Computed values

- Ru–ligand bond scission in Ru(CH3C(O)CHC(CH2)O)(acac)* yielding Ru(acac)* + CH3C(O)CHC(CH2)O* on Ru(10-11), acac: acetylacetonate: harmonic transition-state theory on rev-vdW-DF2 (remark: this method missed its lab check on barriers) base-10 logarithm of the forward reaction rate constant in s⁻¹ at 200 °C 0.1, base-10 logarithm of the forward reaction rate constant in s⁻¹ at 300 °C 2.8, base-10 logarithm of the forward reaction rate constant in s⁻¹ at 400 °C 4.7